Computed values

r2SCAN molecular dynamics predicts that the recoil ejection of O from the surface of bare amorphous HfO2 (kick along the outward normal to the O atom, which has 4 O-Hf bonds to the surface and lies 2.20 Å below the highest atom, 1.19 nm² cell at 0 K) (remark: not checked against measurements; a learned potential made the glass; from the kinematics of one elastic head-on hit from behind, so not a sputtering threshold) has a min. He ion impact energy for threshold recoil of 17.3 eV, a min. Ne ion impact energy for threshold recoil of 11.2 eV, a min. Ar ion impact energy for threshold recoil of 13.6 eV, a min. Kr ion impact energy for threshold recoil of 20.6 eV, a min. Xe ion impact energy for threshold recoil of 28.6 eV and an electron energy E_e required to produce the threshold recoil in a head-on elastic collision of 75.2 keV.
r2SCAN molecular dynamics gives the recoil ejection of Al from the surface of fluorinated α-Al2O3(0001), with 5.1 terminal F and 5.1 bridging F per nm² (kick along the outward normal to the Al atom, which has 5 Al-O and 1 Al-F bonds to the surface and lies 3.24 Å below the highest atom, 1.37 nm² cell at 0 K) (remark: not checked against measurements; it probably comes clear as an ion, and the cost of making it neutral is counted; it probably has to squeeze past another atom; from the kinematics of one elastic head-on hit from behind, so not a sputtering threshold) a min. He ion impact energy for threshold recoil of 54.6 eV, a min. Ne ion impact energy for threshold recoil of 25.1 eV, a min. Ar ion impact energy for threshold recoil of 25.5 eV, a min. Kr ion impact energy for threshold recoil of 33.3 eV, a min. Xe ion impact energy for threshold recoil of 43.4 eV and an electron energy E_e required to produce the threshold recoil in a head-on elastic collision of 244 keV.
r2SCAN molecular dynamics gives the recoil ejection of Mo from the surface of (100) surface of molybdenum, initially bare, with 10.1 fluorine atoms added per square nanometer (kick along the outward normal to the Mo atom, which has 9 Mo-Mo and 2 Mo-F bonds to the surface and lies 1.43 Å below the highest atom, 0.79 nm² cell at 0 K) (remark: this method missed its lab check on differences between elements' cohesive energies; it probably has to squeeze past another atom; from the kinematics of one elastic head-on hit from behind, so not a sputtering threshold) a min. He ion impact energy for threshold recoil of 60.9 eV, a min. Ne ion impact energy for threshold recoil of 16.3 eV, a min. Ar ion impact energy for threshold recoil of 11.3 eV, a min. Kr ion impact energy for threshold recoil of 9.40 eV, a min. Xe ion impact energy for threshold recoil of 9.59 eV and an electron energy E_e required to produce the threshold recoil in a head-on elastic collision of 313 keV.
r2SCAN molecular dynamics predicts that the recoil ejection of Mo from the surface of monolayer of MoS₂ with S replaced by O at 2.9 per nm² (kick along the outward normal to the Mo atom, which has 4 Mo-S and 2 Mo-O bonds to the surface and lies 1.66 Å below the highest atom, 1.40 nm² cell at 0 K) (remark: not checked against measurements; it probably has to squeeze past another atom; from the kinematics of one elastic head-on hit from behind, so not a sputtering threshold) has a min. He ion impact energy for threshold recoil of 125 eV, a min. Ne ion impact energy for threshold recoil of 33.6 eV, a min. Ar ion impact energy for threshold recoil of 23.2 eV, a min. Kr ion impact energy for threshold recoil of 19.4 eV, a min. Xe ion impact energy for threshold recoil of 19.8 eV and an electron energy E_e required to produce the threshold recoil in a head-on elastic collision of 549 keV.
r2SCAN molecular dynamics predicts that the recoil ejection of Ga from the surface of (110) face of GaP with no adsorbed species (kick along the outward normal to the Ga atom, which has 3 Ga-P bonds to the surface and lies 0.60 Å below the highest atom, 1.25 nm² cell at 0 K) (remark: not checked against measurements; from the kinematics of one elastic head-on hit from behind, so not a sputtering threshold) has a min. He ion impact energy for threshold recoil of 33.5 eV, a min. Ne ion impact energy for threshold recoil of 9.88 eV, a min. Ar ion impact energy for threshold recoil of 7.43 eV, a min. Kr ion impact energy for threshold recoil of 6.94 eV, a min. Xe ion impact energy for threshold recoil of 7.59 eV and an electron energy E_e required to produce the threshold recoil in a head-on elastic collision of 185 keV.
r2SCAN molecular dynamics predicts that the recoil ejection of F from the surface of bare p(2×2) buckled-dimer (100) surface of germanium modified by adding 3.1 HF per square nanometer (kick along the outward normal to the F atom, which has 1 F-Ge bond to the surface and is outermost, 1.28 nm² cell at 0 K) (remark: this method missed its lab check on differences between elements' cohesive energies; from the kinematics of one elastic head-on hit from behind, so not a sputtering threshold) has a min. He ion impact energy for threshold recoil of 8.91 eV, a min. Ne ion impact energy for threshold recoil of 5.13 eV, a min. Ar ion impact energy for threshold recoil of 5.86 eV, a min. Kr ion impact energy for threshold recoil of 8.50 eV, a min. Xe ion impact energy for threshold recoil of 11.6 eV and an electron energy E_e required to produce the threshold recoil in a head-on elastic collision of 42.6 keV.